Within DFT (PBEsol), a Sc dopant on a La site (Sc_La) in orthorhombic AlPd₄La in Cmmm (1 in 6) is found to have a density of states within about 0.4 eV of the Fermi energy of 0.381 states/eV per atom. trigonal Ba₃Se₂Po(10-10) surface in P-3m1 (12.3 Å film) was studied in HISS+SOC, where its calculated direct band gap equals 1.800 eV. Within r2SCAN meta-GGA, the (11-20) surface of CsPtF6 in R-3m (12.0 Å film) is found to have a density of states within about 0.2 eV of the Fermi energy of 1.757 states/eV per atom. trigonal NiPd₂Te₆(10-10) surface in P-31m (6.0 Å film) was studied in DFT (PBEsol), where its density of states within about 0.2 eV of the Fermi energy equals 0.485 states/eV per atom.